First-principles data

## Pd6PtFe7 in P4/mmm, No. 123
DFT (PBEsol) results
formation energy: -0.1 eV atom⁻¹

## InBSb2 in P3m1, No. 156
DFT (PBEsol) results
theoretical bandgap energy: 0.0 eV

## BiSb3SeTe5 in Cm, No. 8
r2SCAN+D3(BJ)-ATM results
theoretical bandgap energy: 0.5 eV

## TiCs2F6 in P-3m1, No. 164, in the Cs2ZrF6 lattice
DFT-LDA results
remark: doubtful
harmonic mean of the directional hole effective masses: 4.629 m_0

## C15 Laves phase Pd2Ba in Fd-3m, No. 227, (001) plane strained biaxially by +0.8%
r2SCAN meta-GGA results
volume: 22 Å³ per atom

## TiZr2N3 in C2/m, No. 12, C2/m ordered phase, 50% dissimilar pairs
r2SCAN meta-GGA results
electronic DOS in a window of about ±0.4 eV centered on the Fermi energy: 0.383 states/eV per atom

## θ-Ni2Si in P63/mmc, No. 194
DFT-LDA results
electronic DOS in a window of about ±0.2 eV centered on the Fermi energy: 0.548 states/eV per atom

## Bi2S3, 2D slab
DFT (PBEsol) results
mean 2D Young's modulus: 69.08 N/m

## In in Pm-3m, No. 221
DFT (PBEsol) results
electronic DOS in a window of about ±0.2 eV centered on the Fermi energy: 0.532 states/eV per atom
mean magnitude of the group velocity on the Fermi surface: 13.68 10⁵ m/s

## Al3YLa2O9 in P4/mmm, No. 123, (001) plane strained biaxially by +1.5%
r2SCAN meta-GGA results
a-axis length: 3.809 Å
c-axis lattice parameter: 11.14 Å
calculated density: 6.077 g/cm³
average nearest-neighbor distance ⟨dNN⟩: 2.031 Å
shortest bond length from Y to its first coordination sphere: 2.613 Å
longest center-to-vertex distance in the Y coordination polyhedron: 2.693 Å

## Ga3P2N in Cmc21, No. 36, uniaxially strained by +2.4% along [001], zero transverse strain
DFT (PBEsol) results
average nearest-neighbor distance ⟨dNN⟩: 2.107 Å
shortest bond length from Ga to its first coordination sphere: 1.975 Å
longest center-to-vertex distance in the Ga coordination polyhedron: 2.037 Å

## NiMo2 in Fm-3m
SevenNet-0 (machine-learned potential) results
remark: without LO-TO splitting
highest optical phonon frequency at Γ: 203 cm⁻¹